Crystal; Symmetry; Case; Functional; Remark; Result; lab value
AgP2BiS6; -; sheet; HSE06; doubtful; ionization potential (IP) 6.98 eV; -
(101̄0)-oriented wurtzite aluminium phosphide surface; -; 13.4 Å slab; PBEsol; -; ionization potential (IP) 5.70 eV; -
PtAuIn₄; R3̄m, no. 166; -; MACE-MPA-0 (machine-learned potential); -; enthalpy of formation -0.38 eV per atom; -
ordered Hf₀.₅Zr₀.₅O₂; P2₁, no. 4; -; PBEsol; -; static dielectric constant 18.9; Hf0.5Zr0.5O2 (alloy, mixed orthorhombic/tetragonal): static permittivity 61 (298 K, 10 nm ALD film, oxygen-deficient (0.1 s ozone dose), 1 kHz, zero bias, small-signal capacitance)
MoSSe; R3m, no. 160; P dopant on a S site (P(S)), -3% biaxial strain in the (0001) plane (indexed on the ordered cell), 1 in 12; PET-MAD-S 1.6+D3(BJ) (machine-learned potential); -; substitutional energy 1.36 eV; -
cuprous sulfate; Fddd, no. 70; sheet, 2-layer-thick film; r2SCAN+D3(BJ); -; calculated band gap 1.93 eV; -
GaAlAsSb; R3m; -; PBEsol; -; "unit-cell parameter a 4.172 Å; cell length c 20.50 Å"; -
YSc₂N₃; Immm, no. 71; -; WC; -; calculated energy separation between the highest filled and lowest empty states 0.000 eV; -